Computed values

According to HSE06, a neutral Cu-on-Pd antisite in Sr2PdCuAs2 [P-6m2] (24-atom cell, from the pure elements) (remark: doubtful: it includes the strain energy of another functional's geometry) has a formation energy of 0.44 eV.
At the LDA level, a neutral Al-on-Ga antisite (site 1 of 3) in Ga3AlN4 [Fmm2] (32-atom cell, from the pure elements) (remark: doubtful: it includes the strain energy of another functional's geometry) shows a formation energy of -1.93 eV.
According to r²SCAN, a neutral Sr-site vacancy (V_Sr) in Ga₄AuPd₃Sr₂ [P-4m2, no. 115] (30-atom supercell, elemental reference states) has a formation energy of 3.31 eV.
At the PBEsol level, a neutral La interstitial in La4InGe [P21/m] (24-atom cell, from the pure elements) shows a formation energy of 0.41 eV.
At the HSE06 level, a neutral Pb-on-Br antisite (site 2 of 3) in Pb2SnBr6 [R-3m] (36-atom cell, from the pure elements) (remark: doubtful: it includes the strain energy of another functional's geometry) shows a formation energy of 3.71 eV.
According to optB88-vdW, a neutral Se-site vacancy (V_Se) (7-fold site) in Pb₂SrCs₂Se₄ [C2/m, no. 12] (27-atom supercell, elemental reference states) (remark: doubtful: it includes the strain energy of another functional's geometry) has a formation energy of 2.66 eV.
According to r²SCAN, a neutral O vacancy (site 3 of 6) in RbAuI4O12 [P1] (36-atom cell, from the pure elements) has a formation energy of 1.58 eV.
According to PBEsol, the neutral Tl self-interstitial (Tlᵢ) in CoTl₃Cl₅ [I4/mcm, no. 140] (36-atom supercell, elemental reference states) (remark: doubtful: it relaxed to a cell whose proportions differ from the given one's by over 8%) has a formation energy of 0.55 eV.
At the r²SCAN level, a neutral Te vacancy (3-fold site) in Ga5As3Te3 [Pmm2] (66-atom cell, from the pure elements) shows a formation energy of 2.51 eV.
According to PET-MAD-S 1.6 (machine-learned potential), a neutral interstitial N atom (Nᵢ) in Al₃RhLa₃Ge₂ [P31m, no. 157] (27-atom supercell, elemental reference states) has a formation energy of -1.08 eV.
At the PET-OMAD-S (machine-learned potential) level, a neutral interstitial C atom (Cᵢ) in In₂Cu₉Mg [C2/m, no. 12] (36-atom supercell, elemental reference states) shows a formation energy of 2.31 eV.
At the PBEsol level, a neutral Co antisite on the S site (Co_S) in β-CoSO₄ (48-atom supercell, elemental reference states) (remark: not the ground state; doubtful) shows a formation energy of 2.16 eV.